Calculations on LaTaCoAu [Amm2] with LDA yield a D(E) averaged from about 0.2 eV below to about 0.2 eV above E<sub>F</sub> of 0.868 states/eV per atom and a mean Fermi velocity ⟨v<sub>F</sub>⟩ of 3.004 10⁵ m/s.
Calculations on NiGe [F-43m] with LDA (VWN) yield a D(E) averaged from about 0.2 eV below to about 0.2 eV above E<sub>F</sub> of 0.523 states/eV per atom and a mean Fermi velocity ⟨v<sub>F</sub>⟩ of 7.829 10⁵ m/s.
With PBE, we obtain for HfMo<sub>2</sub>N<sub>3</sub> [P6<sub>3</sub>/mmc] a density ρ of 10.71 g/cm3, an average distance from each atom to its closest neighbor of 2.207 angstrom, an a of 2.921 angstrom and a c lattice constant of 17.31 angstrom.
Calculations on AsPN2Cl4 [Cm] with PBE+D3 yield a calculated E<sub>g</sub>^dir of 3.008 eV.
Calculations on GaB5N4As2 [Amm2] with PBE+D3(BJ) yield a density ρ of 3.645 g/cm3, an average distance from each atom to its closest neighbor of 1.576 angstrom, an a of 6.745 angstrom, a lattice constant b of 2.870 angstrom, a c lattice constant of 15.52 angstrom and a ⟨d⟩ from the As site to its 3 NNs of 1.908 angstrom.
With PBE, we obtain for ScTaSbP [P-6m2] (-2.4% uniaxial strain along [1-100]) a D(E) averaged from about 0.2 eV below to about 0.2 eV above E<sub>F</sub> of 0.391 states/eV per atom.
With PBEsol, we obtain for Sn3CGe2 [Cm] a calculated energy band gap of 0.00 eV.
Calculations on TiAl4 [R-3m] with PBEsol yield a D(E) averaged from about 0.2 eV below to about 0.2 eV above E<sub>F</sub> of 0.577 states/eV per atom.
With PBEsol, we obtain for SiC [Imm2] a calculated energy band gap of 0.00 eV. Experiment gives SiC (2H, P63mc) a band gap of 3.2 eV.
Calculations on WNb<sub>6</sub> [Fmmm] (+2.4% uniaxial strain along [100], other dimensions held) with MACE-MPA-0 (machine-learned potential) yield a strain-induced change in total energy of 9.399 meV per atom and an axial stress under uniaxial loading (tensile positive) of 6.795 GPa.
With rev-vdW-DF2, we obtain for VSn<sub>2</sub>S<sub>5</sub>Se [P3m1] (-0.8% uniaxial strain along [1-100]) a volume per atom of 21.6 Å³/atom.
With revTPSS, we obtain for Al7As4Sb3 [R3m] a CBM effective mass of 0.11 m_e.
Calculations on PbZnTe2 [I4/mcm] with PBEsol yield a calculated energy band gap of 0.00 eV.
Calculations on Hg2STe [P3m1] with PET-OMat-S (machine-learned potential) yield a volume per atom of 31.9 Å³/atom.
Calculations on GeWO<sub>5</sub> [I4mm] with LDA yield a CBM effective mass of 1.05 m_e.
With PET-OMAD-S (machine-learned potential), we obtain for InGaPSb [Pmm2] a volume per atom of 26.8 Å³/atom.
With PBEsol, we obtain for Li<sub>2</sub>BaTa<sub>2</sub>O<sub>7</sub> [I4/mmm] (+0.75% uniaxial strain along [110]) a volume per atom of 12.0 Å³/atom.
With PBE, we obtain for InGa2Al2As5 [Cm] (-1% uniaxial strain along [010]) an a of 13.68 angstrom, a lattice constant b of 4.082 angstrom, a c lattice constant of 10.12 angstrom, a density ρ of 4.598 g/cm3, an average distance from each atom to its closest neighbor of 2.497 angstrom and a shortest As–neighbor distance in the first coordination shell of 2.470 angstrom.
Calculations on anatase-type SnO<sub>2</sub> with r²SCAN yield a CBM effective mass of 0.23 m_e. As measured, SnO2 (P42/mnm) has an electron mass of 0.3 m_e (density-of-states).
Calculations on a sheet of Sc2SeTe2 with SCAN yield an ionization potential of 5.66 eV.
With r²SCAN, we obtain for Ta<sub>2</sub>W<sub>3</sub>N<sub>5</sub> [Cm] (-1.5% biaxial strain in the (010) plane) a calculated energy band gap of 0.00 eV.
With LDA, we obtain for KNaFeF4 [I4mm] a magnetization M of 0.00 μ_B/atom.
With BLYP+D3(BJ), we obtain for Li<sub>3</sub>PS<sub>4</sub> [I-42m] a ΔE<sub>f</sub> of -1.23 eV atom⁻¹.
With r²SCAN, we obtain for NiCuZn<sub>2</sub> [Pmmm] (remark: without LO-TO splitting) a top zone-centre optical mode of 245 cm^-1.